r2SCAN shifted to the HSE06 gap predicts that AmOS in Cmce, No. 64 has a theoretical onset above band gap of 0.11 eV, an onset of direct absorption at 10 per μm of 2.19 eV, a direct absorption at 589 nm of 0.00 per μm and an efficiency of an ideal solar cell 0.5 μm thick by direct absorption of 19.0 %.

r2SCAN+rVV10 shifted to the HSE06 gap predicts that Na3Ba3As2P in P-62m has a theoretical onset above band gap of 0.20 eV, an onset of direct absorption at 10 per μm of 2.24 eV, a direct absorption at 589 nm of 6.6 per μm and an efficiency of an ideal solar cell 0.5 μm thick by direct absorption of 26.7 %.